At the r²SCAN+U level, Ag2NiTeO6 [P-1] shows a stiffness coefficient c11 of 197 GPa, a stiffness coefficient c12 of 52.9 GPa, a stiffness coefficient c13 of 128 GPa, a stiffness coefficient c22 of 113 GPa, a stiffness coefficient c23 of 107 GPa and a stiffness coefficient c33 of 274 GPa.
According to r2SCAN, Cu3Ag2Au3 [Immm] has a stiffness coefficient c44 of 33.0 GPa, a stiffness coefficient c55 of 61.0 GPa and a stiffness coefficient c66 of 66.2 GPa.
At the r2SCAN level, ScPd3Ga2 [P63/mmc, #194] shows a stiffness coefficient c11 of 240 GPa, a stiffness coefficient c12 of 119 GPa, a stiffness coefficient c13 of 99.5 GPa, a stiffness coefficient c33 of 167 GPa and a stiffness coefficient c44 of 49.6 GPa.
According to r2SCAN, BaLaGaO4 [P212121, #19] has a stiffness coefficient c11 of 196 GPa, a stiffness coefficient c12 of 54.5 GPa, a stiffness coefficient c13 of 75.5 GPa, a stiffness coefficient c22 of 155 GPa, a stiffness coefficient c23 of 82.4 GPa and a stiffness coefficient c33 of 196 GPa.
At the r2SCAN level, Ca2Mg3Cu2 [Cmmm, #65] shows a stiffness coefficient c11 of 53.8 GPa, a stiffness coefficient c12 of 32.9 GPa, a stiffness coefficient c13 of 34.8 GPa, a stiffness coefficient c22 of 64.5 GPa, a stiffness coefficient c23 of 24.2 GPa and a stiffness coefficient c33 of 45.3 GPa.
At the r2SCAN level, LaAgC [C2/m, #12] shows a stiffness coefficient c11 of 130 GPa, a stiffness coefficient c12 of 68.2 GPa, a stiffness coefficient c13 of 53.0 GPa, a stiffness coefficient c22 of 86.1 GPa, a stiffness coefficient c23 of 49.6 GPa and a stiffness coefficient c33 of 72.5 GPa.
According to r2SCAN, NbFeSi [Pnma, #62] has a stiffness coefficient c44 of 128 GPa, a stiffness coefficient c55 of 99.5 GPa and a stiffness coefficient c66 of 161 GPa.
At the r2SCAN level, RhIrO4 [I41md, #109] shows a stiffness coefficient c11 of 516 GPa, a stiffness coefficient c12 of 71.0 GPa, a stiffness coefficient c13 of 198 GPa, a stiffness coefficient c33 of 602 GPa, a stiffness coefficient c44 of 117 GPa and a stiffness coefficient c66 of 29.9 GPa.
According to r2SCAN, TbCuSi [P63/mmc] has a stiffness coefficient c11 of 218 GPa, a stiffness coefficient c12 of 55.4 GPa, a stiffness coefficient c13 of 72.9 GPa, a stiffness coefficient c33 of 114 GPa and a stiffness coefficient c44 of 62.9 GPa.
At the r2SCAN level, V2Si [Pnma] shows a stiffness coefficient c11 of 322 GPa, a stiffness coefficient c12 of 143 GPa, a stiffness coefficient c13 of 113 GPa, a stiffness coefficient c22 of 347 GPa, a stiffness coefficient c23 of 150 GPa and a stiffness coefficient c33 of 346 GPa.
At the r2SCAN level, Rb4PbO4 [P-1, #2] shows a stiffness coefficient c24 of 2.5 GPa, a stiffness coefficient c25 of 4.6 GPa, a stiffness coefficient c26 of 0.8 GPa, a stiffness coefficient c34 of -3.6 GPa, a stiffness coefficient c35 of 1.3 GPa and a stiffness coefficient c36 of 1.1 GPa.
According to r2SCAN, Au8In2Ge [Immm, #71] has a stiffness coefficient c11 of 126 GPa, a stiffness coefficient c12 of 106 GPa, a stiffness coefficient c13 of 118 GPa, a stiffness coefficient c22 of 122 GPa, a stiffness coefficient c23 of 105 GPa and a stiffness coefficient c33 of 132 GPa.
According to r²SCAN+rVV10, C8H6Cl2O2 [P-1, #2] has a stiffness coefficient c45 of -1.3 GPa, a stiffness coefficient c46 of -2.0 GPa and a stiffness coefficient c56 of 0.3 GPa.
According to r2SCAN, Sr2BiZnO5 [Cmc21, #36] has a stiffness coefficient c11 of 222 GPa, a stiffness coefficient c12 of 65.5 GPa, a stiffness coefficient c13 of 60.3 GPa, a stiffness coefficient c22 of 190 GPa, a stiffness coefficient c23 of 78.4 GPa and a stiffness coefficient c33 of 117 GPa.
At the r²SCAN+U level, CaMn2(P2O7)2 [P1] shows a stiffness coefficient c11 of 118 GPa, a stiffness coefficient c12 of 37.4 GPa, a stiffness coefficient c13 of 27.0 GPa, a stiffness coefficient c22 of 194 GPa, a stiffness coefficient c23 of 38.0 GPa and a stiffness coefficient c33 of 55.2 GPa.
At the r2SCAN level, Mg2RhSi2 [C2/m, #12] shows a stiffness coefficient c44 of 30.8 GPa, a stiffness coefficient c55 of 65.9 GPa, a stiffness coefficient c66 of 48.5 GPa, a stiffness coefficient c15 of 5.2 GPa, a stiffness coefficient c25 of 15.6 GPa and a stiffness coefficient c35 of -0.9 GPa.